compound & space group & system & theory & remark & result \\
\hline
clean AlAs(110) & - & band of the bend of AsH bonded to Al and C (the higher in wavenumber of 2 such; one mode per cell) at the reacting site after the step AsH2C(CH3)3(g) → AsHC(CH3)3* + H* (at two bonded surface atoms (bare Al and bare As)), 1.4 nm² cell & r2SCAN+rVV10 & the product may have lower forms & ω_harm 729 cm^-1; harmonic frequency of the deuterated isotopologue (D replacing H) 527 cm^-1 \\
TiN & Fm-3m & step along [011] on the (100) surface, unreconstructed, one layer high, from the vicinal (7 -1 1) surface with terraces 10.4 Å wide, second lowest-energy edge termination in PBEsol at midway chemical potentials, whose least coordinated atom is Ti with 3 neighbours, with 0.5 fewer N atoms per period than the crystal and its terraces would have & r2SCAN+rVV10 on rescaled PBEsol geometries & this method missed its lab check; a single point with large forces left, so relaxing it would change the energy; run without spin, though a magnetic state lies lower & step formation energy per period at chemical potentials midway between the elemental limits 1470 meV; step line energy at the midpoint of the chemical potential range bounded by the pure elements 490.8 meV/Å; E_step per period (Ti-rich, μ_Ti = μ of pure Ti) 447 meV; E_step per period (N-rich, μ_N = μ of pure N) 2492 meV \\
gas-phase dissociative electron attachment e⁻ + WEtCl5 → WCl5⁻ + C2H5 & - & - & ωB97M-V//ωB97X-D3(BJ) & not checked against measurements; far from the other functionals & thermochemical threshold at 0 K -2.79 eV \\
amorphous SiO2 surface bearing 1.4 free OH groups per square nanometer & - & etch step (*O)3Si(OH) + HF(g) + H2O(g) → (*O)2SiF(OH) + *OH + H2O(g) (HF breaking the Si-O back bond, with H2O as the proton's relay), at the Si that starts bonded to O at 1.62, O at 1.63, O at 1.65 and O at 1.66 Å, whose 1.66 Å bond breaks, 1.45 nm² cell & r2SCAN+rVV10 & one patch of a glass that a learned potential made; one site of one small amorphous model; other bonds change too; the surface is metastable, as it has a lower form & ZPE correction to the reaction energy (separated reactants → separated products) 0.12 eV \\
wurtzite GaN & P63mc & interstitial F, charge +1 & r2SCAN meta-GGA & such values missed their lab check & N 1s binding energy shift relative to defect-free bulk in the initial-state approximation (single atom 1.5 Å from the defect centre) 2.65 eV; N 1s binding energy shift relative to defect-free bulk in the initial-state approximation (single atom 2.5 Å from the defect centre) 0.29 eV; N 1s binding energy shift relative to defect-free bulk in the initial-state approximation (single atom 2.6 Å from the defect centre) 0.29 eV; N 1s binding energy shift relative to defect-free bulk in the initial-state approximation (single atom 2.8 Å from the defect centre) 0.44 eV; N 1s binding energy shift relative to defect-free bulk in the initial-state approximation (single atom 2.9 Å from the defect centre) 0.45 eV; N 1s binding energy shift relative to defect-free bulk in the initial-state approximation (single atom 3.0 Å from the defect centre) 0.49 eV \\
TiSi2 & Cmcm & titanium interstitial (Ti_{i}), having pushed one Si off its site & r2SCAN + defect scattering theory & not checked against measurements; less reliable, as a host atom has left its site; another form may be the real one & Tr(Δρ0)/(3c) (c → 0) 62.1 μΩ cm per at.%; specific residual resistivity along the a axis (dilute limit) 40.1 μΩ cm per at.%; Δρ0,b/c in the dilute limit 109 μΩ cm per at.%; dilute-limit defect resistivity per at.% for current along c 36.9 μΩ cm per at.% \\
otherwise H-passivated Si(001)-(2 × 1) surface & - & reaction F* + H* → HF(g) (recombinative desorption) at the two atoms of one dimer (Si-F and Si-H), 2.36 nm² cell & HSE06-D3(BJ)//r2SCAN+rVV10 & r2SCAN+rVV10 missed its lab check on barriers; the saddle may be that of another motion & reaction barrier 2.77 eV; reverse barrier from the adsorbed products 0.00 eV; overall activation energy (maximum energy increase from any state to any later state, including desorption) 3.06 eV \\
an isolated pair of neutral Sb and Pt atoms & - & lowest electronic state found, relative to the separate atoms & scalar-relativistic LDA & not checked against measurements; lacks spin-orbit coupling, which matters here & interaction potential at an internuclear distance of 2 Å -2.846 eV; interaction potential at an internuclear distance of 2.2 Å -4.590 eV \\
the reaction WBr5* + SiCl3* → WBr4* + SiBrCl3* on Si-terminated tetragonal WSi2(112) & - & - & harmonic transition-state theory on optB88-vdW//rev-vdW-DF2 & the same calculation in rev-vdW-DF2 missed its lab check on barriers; further bonds break past the saddle & log10 of the forward reaction rate per site in s⁻¹ at unit coverages and 200 °C -3.2; log10 of the forward reaction rate per site in s⁻¹ at unit coverages and 300 °C -0.6; log10 of the forward reaction rate per site in s⁻¹ at unit coverages and 400 °C 1.3 \\
gaseous Hf(NEt2)3⁺ & - & singlet, rearranged, cation of: tris(diethylamido)hafnium & ωB97X-D3(BJ) & - & minimum interatomic separation between Hf and N 1.996 Å \\
a-HfO2 (6.7 OH/nm²) & - & reaction O-H* + SiMe3(NEt2) → O-SiMe3* + HNEt2 (SiMe3(NEt2) = (diethylamino)trimethylsilane), 1.19 nm² cell & rev-vdW-DF2//r2SCAN+rVV10 & r2SCAN+rVV10 missed its lab check on barriers; one patch of a glass that a learned potential made; the saddle covers only part of the step & ETS − EIS, with the adsorbed state as initial state (IS) 0.78 eV; apparent activation energy relative to the separated reactants -0.14 eV \\
InGaZnO4 with an amorphous structure & - & reaction Zn-O + HF → Zn-F + H-O of one molecule with one Zn-O bond, at one 2.05 Å bond picked for a low transition state, with the attacked Zn bonded to 4 O, and the leaving O to 2 Ga and 2 Zn at angles of 99°, 113° and 126° to the bond, before the molecule comes & r2SCAN+rVV10 & a learned potential made the glass & net Bader charge of the zinc atom under attack 1.31 e; QTAIM charge of the leaving O atom -1.29 e \\
outward hopping of atomic F at the Rh(111) facet & - & 1.8 F atoms/nm², from its most stable site 2.15 to 4.3 Å deep to that on the surface & rev-vdW-DF2 & not checked against measurements; metastable, as a structure with a displaced host atom lies lower; a lower minimum on the inner side makes the barrier from there higher; the saddle leads to a state with a displaced host atom & energy barrier for the entire pathway, neglecting zero-point vibrational energy 1.62 eV; shift in activation energy due to zero-point vibrations -0.02 eV; attempt frequency ν0 (T = 300 °C) 7.6e+12 s⁻¹ \\
AgCl(100) & - & reaction Ag(CH3)* → Ag vacancy + Ag(CH3)(g) at a top Ag atom (originally bonded to 4 Cl), 1.81 nm² cell & rev-vdW-DF2//r2SCAN+rVV10 & not checked against measurements; includes a rearrangement of the surface; the whole slab distorted, so it may not be the real surface & desorption energy (E_des) of the etch product 2.01 eV \\
gaseous Ir(MeCp)(cod)⁻ & - & doublet, anion of: (1,5-cyclooctadiene)(methylcyclopentadienyl)iridium & ωB97X-D3(BJ) & the ion is at best metastable & zero-point vibrational energy 7.936 eV \\
β-Si3N4(0001) (6.0 NH2/nm², 6.0 NH/nm²) & - & Si atom (in C8H11O2Si; bonded to 2 O and C, and to N of the surface) of the adsorbed product of the step N-H* + SiPh(OMe)3 → N-SiPh(OMe)2* + MeOH, coverage 0.67 per nm² & r2SCAN ΔSCF on r2SCAN+rVV10 geometries & not checked against measurements; the product may have lower forms & core-level Si 2p3/2 binding-energy shift (relative to Si bonded to 3 O and C in gaseous SiPh(OMe)3) -1.44 eV; initial-state part of the Si 2p3/2 shift (relative to Si bonded to 3 O and C in gaseous SiPh(OMe)3) -0.43 eV; final-state (screening) part of the Si 2p3/2 shift (relative to Si bonded to 3 O and C in gaseous SiPh(OMe)3) -1.01 eV \\